Simulation summary

Compound	Space group	Method	Result
Sc3Ga2Al4	C2/m	r2SCAN meta-GGA	ω$_{p}$ 4.37 eV; v$_{F}$,rms 5.89 ×10⁵ m/s; ρλ 16.3 ×10⁻¹⁶ Ω m²; plasma frequency along the direction where it is lowest 3.55 eV; highest plasma frequency ω$_{p}$ in any direction 5.56 eV; resistivity–mean free path product along the best axis 10.7 ×10⁻¹⁶ Ω m²
Cu3Zn4Al	C2/m	r2SCAN meta-GGA	first-neighbor distance r(Cu–Zn) 2.54 Å; first-neighbor distance r(Cu–Al) 2.55 Å; Zn–Zn nearest-neighbor distance 2.57 Å